Simulation summary

[HSE12s] In3GaNAs3 (Cm), (010) surface plane, 6.0-Å-thick slab: ionization energy = 5.45 eV
[HSE06] BaS3 (barium trisulfide) (P21212), Ba-site La (10-fold site), 1/8 substitution: calculated gap between filled and empty levels = 0.000 eV, largest spin moment on one atom = 0.074 μB
[PBEsol+D3(BJ)] SnAs (P63/mmc), (10-10) surface, 6.9 Å film (remark: doubtful: it includes the strain energy of another functional's geometry): surface energy = 0.95 J/m²
[LDA] CaSb2F12 (P-1), sheet, 1 layer: calculated smallest direct gap = 4.562 eV
[GGA-PBEsol] Ti2MoC2Si (P3m1), neutral antisite Mo on the Ti sublattice (site 3 of 4), 48-site supercell, all Δμ = 0 relative to the elemental phases: formation energy = 1.63 eV
[GGA-PBEsol] Re3As7 (Im-3m), As-site Sb (next to 1 As and 3 Re), 1/28 substitution: substitution energy = 0.48 eV
[r²SCAN] CoSO4 (cobalt sulfate) (Pnma), O-site F (3-fold site), 1/32 substitution (remark: not the ground state): net spin moment of the cell = 23 μB, largest spin moment on one atom = 2.630 μB
[optB88-vdW+U] stannite Cu2HgGeS4, Ge-site Ta, 1/4 substitution (remark: doubtful): net spin moment of the cell = 0.332 μB, largest spin moment on one atom = 0.131 μB
[r²SCAN] Zr2Ni2In (Cmmm): volume = 17.6 Å³ per atom
[SCAN+rVV10] ScRhCuSi2 (I-4m2), neutral antisite Cu on the Rh sublattice, calculated in a cell of 25 atoms: density of states within about 0.4 eV of the Fermi level = 0.477 states/eV per atom
[HSE12] Y3AsS2 (P-3m1), (11-20) surface plane, 5.9-Å-thick slab: work function = 2.80 eV
[r²SCAN] Co2PtNi4 (Imm2), (010) surface plane, 5.2-Å-thick slab: density of states within about 0.2 eV of the Fermi level = 1.019 states/eV per atom, spin polarisation near the Fermi level = -69.01 %, largest spin moment on one atom = 2.123 μB